First-principles data

silicon (Si), nearest-neighbor Zn_Si–Na_i pair, charge 0, spin 1/2, about Cs symmetry, nucleus: Si with 4 Si at 2.35 to 2.36 Å, 3.75 Å from the atom with the most spin, mean of 2 alike by DD-PBE0 on HSE06 geometries (remark: probably depends on the cell's size) -> atomic spin population (Voronoi partitioning) 0.032 electrons